According to r2SCAN meta-GGA, Ag6In3Ga2 (space group P-1) has a mean Bader charge (Ag) of -0.24 e, a mean Bader charge (In) of 0.33 e and a mean Bader charge (Ga) of 0.22 e.
According to r2SCAN shifted to the HSE06 gap, K2BrClF8 (space group Immm) has an onset of direct absorption at 1 per μm of 5.34 eV, a theoretical onset above band gap of 0.40 eV, an onset of direct absorption at 10 per μm of 6.45 eV, a direct absorption at 589 nm of 0.00 per μm and an efficiency of an ideal solar cell 0.5 μm thick by direct absorption of 0.0 %.
According to r2SCAN+rVV10, Sc2SbTe (space group P4/mmm) has a unscreened plasma energy of free electrons of 4.18 eV, a lowest plasmon of 16.25 eV, a sunlight absorbed by an opaque piece of 59 %, a daylight through a 10 nm film of 43 %, a width of hyperbolic range of 0.00 eV and a mean interband ε2 from 800 to 2500 nm of 7.0.
According to r2SCAN meta-GGA, SnAuTi4N2 (space group P-6m2) has a colour CIELAB (L*) of 80, a colour CIELAB (a*) of -3, a colour CIELAB (b*) of 4 and a colour CIELAB (C*) of 5.
According to r2SCAN+U, CoMg3O4 (space group Cmmm) has a mean Bader charge (Mg) of 1.75 e, a mean Bader charge (Co) of 1.33 e and a mean Bader charge (O) of -1.64 e.
According to r2SCAN meta-GGA, InY (space group Cmcm) has a nearest neighbours (In–In) of 2.90 Å and a nearest neighbours (Y–In) of 3.19 Å.
At the r2SCAN meta-GGA level, ZrHfGeC (space group P-6m2) shows a reflectance (450 nm) of 52 %, a reflectance (550 nm) of 51 %, a reflectance (633 nm) of 51 % and a reflectance (650 nm) of 51 %.
At the r2SCAN meta-GGA level, Sc4GeC2S (space group P-6m2) shows a nearest neighbours (Sc–C) of 2.30 Å, a nearest neighbours (Sc–S) of 2.64 Å and a nearest neighbours (Sc–Ge) of 2.98 Å.
At the r2SCAN+rVV10 level, Sb2AsTe (space group R-3m) shows an electrons per atom (filled shells, As 4p) of 3.5, a band centre from the Fermi level (filled shells, As 4p) of -3.69 eV, an electrons per atom (filled shells, Te 5s) of 1.9, a band centre from the Fermi level (filled shells, Te 5s) of -11.84 eV, an electrons per atom (filled shells, Te 5p) of 4.1 and a band centre from the Fermi level (filled shells, Te 5p) of -3.57 eV.
According to HSE06 hybrid DFT, NpCe3Sr4N8 (space group R-3m) has a theoretical band gap of 1.18 eV.
At the r2SCAN meta-GGA level, Sr2ZnGa2 (space group C2/m) shows an absorption of a small sphere in water (400 to 700 nm) of 19 μm²/μm³ and an absorption of a small sphere in water (700 to 1350 nm) of 6.4 μm²/μm³.
At the r2SCAN meta-GGA level, Ni5Mg2GeB2 (space group P4/mbm) shows a mean Bader basin volume (Mg) of 5.1 Å³, a mean Bader basin volume (Ni) of 13.2 Å³, a mean Bader basin volume (Ge) of 15.2 Å³ and a mean Bader basin volume (B) of 8.8 Å³.
At the r2SCAN shifted to the HSE06 gap level, MgAl4O7 (space group C2/c) shows an onset of direct absorption at 1 per μm of 6.31 eV, a theoretical onset above band gap of 0.13 eV, an onset of direct absorption at 10 per μm of 7.56 eV, a direct absorption at 589 nm of 0.00 per μm and an efficiency of an ideal solar cell 0.5 μm thick by direct absorption of 0.0 %.
At the r2SCAN meta-GGA level, CaLa2SiN (space group P4/mmm) shows an electrons per atom (filled shells, N 2p) of 4.1 and a band centre from the Fermi level (filled shells, N 2p) of -3.35 eV.
At the r2SCAN meta-GGA level, SnAu3Mg2La3 (space group Amm2) shows an elastic constant (C44) of 25.2 GPa, an elastic constant (C55) of 30.6 GPa and an elastic constant (C66) of 35.0 GPa.
At the r2SCAN meta-GGA level, AlIrRhMn (space group F-43m) shows a theoretical band gap with spin-orbit coupling of 0.00 eV.
At the r2SCAN+rVV10 level, Cs2PoBr4Cl2 (space group I4/mmm) shows a theoretical least direct gap of 3.20 eV and a theoretical band gap with spin-orbit coupling of 2.05 eV.
According to r2SCAN meta-GGA, recoil-free γ-ray resonance absorption by tin-119 in SnCrLaSrO6 (space group Pc) has an isomer shift against CaSnO3 or SnO2 (Sn) of 0.08 mm/s, a quadrupole splitting (Sn) of -0.07 mm/s, a field gradient Vzz (Sn) of 0.85 ×10²¹ V/m² and a field gradient's asymmetry (Sn) of 0.50.
At the r2SCAN+rVV10 level, Np2KCs2S7 (space group I4/mmm) shows a field gradient Vzz (Cs) of 0.50 ×10²¹ V/m², a field gradient's asymmetry (Cs) of 0.55, a quadrupole coupling size (Cs) of 0.041 MHz, a highest NQR line (Cs) of 0.009 MHz, a field gradient Vzz (K) of -0.15 ×10²¹ V/m² and a field gradient's asymmetry (K) of 0.50.
According to r2SCAN meta-GGA, PdAu2O4 (space group P4/ncc) has a reflectance (450 nm) of 34 %, a reflectance (550 nm) of 32 %, a reflectance (633 nm) of 32 % and a reflectance (650 nm) of 33 %.
According to r2SCAN meta-GGA, GaMnNbC (space group P-3m1) has an interband ε2 (3 eV) of 17 and an interband ε2 (5 eV) of 17.
At the r2SCAN meta-GGA level, Ag4Cu2Y3 (space group C2/m) shows a unscreened plasma energy of free electrons of 4.44 eV, a least unscreened plasma energy over polarisations of 3.15 eV, a lowest plasmon of 11.04 eV, a plasmonic quality −ε1/ε2 at 633 nm of 1.2, a sunlight absorbed by an opaque piece of 30 % and a daylight through a 10 nm film of 44 %.
At the r2SCAN meta-GGA level, Sr4Zr3O10 (space group I4/mmm) shows an elastic constant (C11) of 303 GPa, an elastic constant (C12) of 64.8 GPa, an elastic constant (C13) of 77.0 GPa, an elastic constant (C33) of 277 GPa, an elastic constant (C44) of 68.7 GPa and an elastic constant (C66) of 70.8 GPa.
According to r2SCAN+rVV10, PuLi2Rb3Br9 (space group P-3m1) has an electron mass (along c) of 16 m_e.